First-principles data

formula, method, remark, result
Pnma PtGe(101) on Pm-3m LaAlO3(110), r2SCAN+rVV10, this method failed a lab check: work of separation, separation work 1.05 J/m²
"P-4m2 AlInP2(112) [zincblende (110)] on I-42d CuInS2(110), fit 2", r2SCAN+rVV10, not checked against measurements, valence band discontinuity ΔE_v (positive if higher in AlInP2) -0.38 eV; conduction band discontinuity ΔE_c (positive if higher in AlInP2) 1.07 eV
"AlAs1−xSbx (x = 0.875)/CdSe heterostructure, coherently strained to (110)-oriented GaAs0.25Sb0.75", HSE06 with spin–orbit coupling, this method failed a lab check: barrier for electrons, conduction band discontinuity ΔE_c (positive if higher in CdSe) -1.050 eV
Pbam Ru5Si3(110) on Fm-3m Li2Te(111), r2SCAN+rVV10, this method failed a lab check: work of separation, separation work 1.35 J/m²
CrN(100) covered by Li(110), r2SCAN+rVV10, this method failed a lab check: work of separation, separation work 2.15 J/m²
1L phosphorene/Ti(0001) interface, r2SCAN+rVV10 with HSE06 band edges, "the sheet didn't stay whole; this method failed a lab check: a barrier's change between two contacts, against spectra", n-type Schottky barrier 0.82 eV; p-type Schottky barrier 0.698 eV
Au(111) deposited on NbC(110) (rock salt structure), r2SCAN+rVV10, -, ideal work of separation (W_sep) 2.98 J/m²; work of adhesion W_ad (at most 2γ_metal) 2.45 J/m²; angle of contact 0 °; interface distance d_int 2.21 Å
"crystalline AlRu/a-HfO2 stack, interfacial oxygen 2 nm⁻²", r2SCAN meta-GGA, a learned potential made the glass; this method failed its lab check, effective work function (EWF) 4.153 eV
WTeSe/MoxW1−xSe2 (x = 0.25) vdW heterojunction, r2SCAN+rVV10, -, binding energy between the layers 17.49 meV/Å²; vertical distance between the layers 3.536 Å; interfacial dipole step ΔV 0.015 eV
Ni(111) deposited on SnO(001) (litharge structure), r2SCAN+rVV10 with HSE06 band edges, -, n-type Schottky barrier -0.16 eV
HfPd3 on top of Ga2AsP(110), r2SCAN meta-GGA, -, interfacial energy per unit area (γ_int) 1.07 J/m²
P63/mmc Tb(0001) on P63mc ZnS(10-10) [4H polytype], r2SCAN+rVV10, this method failed a lab check: work of separation, separation work 2.31 J/m²